First-principles data

* ordered K0.5Na0.5NbO3 (space group #160): HSE12s computed E_gap 3.91 eV
* RhCd (space group #198), in the RhSn lattice: HSE03 D(E) averaged from about 0.2 eV below to about 0.2 eV above EF 0.714 states/eV per atom
* Ta3Ru4Cu (space group #47): HSE06 formation enthalpy -0.50 eV/atom
* Ba2TiS2Te2 (space group #139), in the Ba2ZrS2Te2 lattice: PBEsol+DMFT largest long-lived d-shell local moment in the paramagnetic state 0.072 μB, max. d-shell μ_inst 1.475 μB, quasiparticle mass renormalization 1.063
* YZrSn (space group #129): HSE06 D(E) averaged from about 0.2 eV below to about 0.2 eV above EF 0.525 states/eV per atom
* tantalum monosulfide (space group #187): r2SCAN-L D(E) averaged from about 0.2 eV below to about 0.2 eV above EF 0.626 states/eV per atom, average electron speed at the Fermi level 6.241 10⁵ m/s
* Na2HfF6 (space group P-62m): r2SCAN density 5.632 g/cm^3, average nearest-neighbor distance 2.156 Å, length of lattice vector a 5.817 Å, cell length c 3.405 Å, mean Hf-site bond distance (CN = 9) 2.158 Å
* V2Ni (space group #69), +2% biaxial (010) strain at constant perpendicular cell length: PET-OMat-S (machine-learned potential) E_strained − E_unstrained 12.69 meV/atom, ⟨σ∥⟩ (tension positive) 7.720 GPa
* Cu2ZnSiS3Te (space group #8): LDA formation enthalpy -0.53 eV/atom
* LaInAlGe2 (space group #156): HSE06 lowest q = 0 optical phonon frequency ν_opt (minus sign if imaginary) 81.58 cm⁻¹
* LiLaTe2 (space group #166): PBEsol computed minimum direct energy gap 1.835 eV
* LiTaIrIn (space group #216): PET-OMat-S (machine-learned potential) (remark: without LO-TO splitting) highest-frequency Γ mode without LO–TO splitting 393 cm⁻¹
* iron disilicide (space group #136): SevenNet-0 (machine-learned potential) (remark: without LO-TO splitting) highest-frequency Γ mode without LO–TO splitting 471 cm⁻¹
* InAl4P4Sb (space group R3m): PBEsol volume 23.0 A^3/atom
* SrSn3O4 (space group #190): PBEsol single-crystal elastic constant C13 22.60 GPa, single-crystal elastic constant C33 130.5 GPa, single-crystal elastic constant C44 33.27 GPa, ν_VRH 0.290, longitudinal acoustic velocity (polycrystalline average) 3.531 km/s, speed of sound (shear waves, polycrystal) 1.919 km/s
* YLuZnIn (space group #139): r2SCAN density 7.826 g/cm^3, average nearest-neighbor distance 3.079 Å, length of lattice vector a 5.080 Å, cell length c 14.60 Å, Y–neighbour distance averaged over the 14 closest atoms 3.343 Å, Lu–neighbour distance averaged over the 14 closest atoms 3.330 Å